orthorhombic Y$_{3}$Ag$_{2}$ (#55)
functional: r2SCAN
nearest neighbours (Ag–Ag): 2.96 Å
nearest neighbours (Y–Ag): 2.99 Å

monoclinic BiRh$_{3}$Te$_{5}$ (#10)
functional: r2SCAN
nearest neighbours (Rh–Te): 2.63 Å
nearest neighbours (Bi–Rh): 2.74 Å

orthorhombic Ca$_{2}$LaZn$_{4}$ (#71)
functional: r2SCAN
nearest neighbours (Zn–Zn): 2.56 Å
nearest neighbours (Ca–Zn): 3.08 Å
nearest neighbours (La–Zn): 3.27 Å

triclinic GeAs$_{2}$O$_{7}$ (#2)
functional: r2SCAN
nearest neighbours (As–O): 1.67 Å
nearest neighbours (Ge–O): 1.86 Å

orthorhombic Ni$_{4}$InSi (#26)
functional: r2SCAN
nearest neighbours (Ni–Si): 2.26 Å
nearest neighbours (Ni–In): 2.53 Å

monoclinic Y$_{4}$NiRh (#15)
functional: r2SCAN
nearest neighbours (Y–Ni): 2.73 Å
nearest neighbours (Y–Rh): 2.83 Å

hexagonal K$_{3}$Rh$_{2}$Cl$_{9}$ (#194)
functional: r2SCAN+rVV10
nearest neighbours (Rh–Cl): 2.30 Å
nearest neighbours (K–Cl): 3.26 Å

Nb2Ni5Te6 (P-1)
functional: r2SCAN
nearest neighbours (Ni–Ni): 2.44 Å
nearest neighbours (Ni–Te): 2.49 Å
nearest neighbours (Ni–Nb): 2.62 Å

tetragonal Cs$_{2}$CuCl$_{5}$ (#107)
functional: r2SCAN+rVV10
nearest neighbours (Cu–Cl): 2.21 Å
nearest neighbours (Cs–Cl): 3.52 Å

hexagonal CaPtGa (#189)
functional: r2SCAN
nearest neighbours (Pt–Ga): 2.68 Å
nearest neighbours (Ca–Pt): 2.92 Å

SrScZrPt2 (I-4m2)
functional: r2SCAN
nearest neighbours (Pt–Pt): 2.68 Å
nearest neighbours (Sc–Pt): 2.71 Å
nearest neighbours (Zr–Pt): 2.71 Å
nearest neighbours (Sr–Pt): 3.52 Å

orthorhombic Cu$_{2}$SnSiTe$_{4}$ (#42)
functional: r2SCAN+rVV10
nearest neighbours (Si–Te): 2.50 Å
nearest neighbours (Cu–Te): 2.56 Å
nearest neighbours (Sn–Te): 2.98 Å